| formula | system | method | remark | result |
|---|---|---|---|---|
| the reaction AlF2* → AlF* + F* on Al-terminated NiAl(100) | - | rev-vdW-DF2 | this method missed its lab check | reaction barrier measured from the adsorbed reactant 0.40 eV |
| *CH3CNH → *CH2CNH + *H over Pt(111) | - | optB88-vdW//rev-vdW-DF2 | the same calculation in rev-vdW-DF2 missed its lab check | reaction barrier measured from the adsorbed reactant 1.42 eV |
| the reaction CC(CF3)O* → CF3CO* + C* on Ir(100) | - | optB88-vdW//rev-vdW-DF2 | the same calculation in rev-vdW-DF2 missed its lab check | reaction barrier measured from the adsorbed reactant 0.88 eV |
| the reaction H2* → 2 H* on Al/Co-terminated CoAl(110) precovered with 3.3 N(CH3)2 per nm² | 0.91 nm² cell | optB88-vdW//rev-vdW-DF2 | the same calculation in rev-vdW-DF2 missed its lab check on clean surfaces' barriers; the saddle is mainly another motion than the bond's breaking | reaction barrier measured from the adsorbed reactant 0.15 eV; reverse barrier referenced to the products adsorbed separately 1.41 eV; transition-state energy referenced to the vapour-phase reactant 0.04 eV |